Computed values

| compound | space group | case | functional | calculated energy gap [eV] |
|---|---|---|---|---|
| YCoSi | P4/nmm | - | HSE06 | 0.00 |
| LaIr<sub>4</sub>B<sub>4</sub>(001) surface | P4<sub>2</sub>/n | 7.9 Å film | rev-vdW-DF2 | 0.00 |
| Ta<sub>3</sub>WRu<sub>2</sub>(101) surface | P4/mmm | 12.0 Å film | GAM | 0.00 |
| InAl<sub>4</sub>As<sub>2</sub>Sb<sub>3</sub>(010) surface | Cm | 4.3 Å film | HSE12 | 2.41 |
| ordered PbS<sub>0.25</sub>Te<sub>0.75</sub> | C2/m | - | r2SCAN | 0.93 |
| SiS2 | - | (010) film, about 12 Å thick, with O for the outermost S | HSE06 | 4.21 |
| GdPtSi | I41md | (110) surface, 7.2 Å film | HISS | 0.00 |
| MgLaCuAs2 | P3m1 | - | r2SCAN | 0.70 |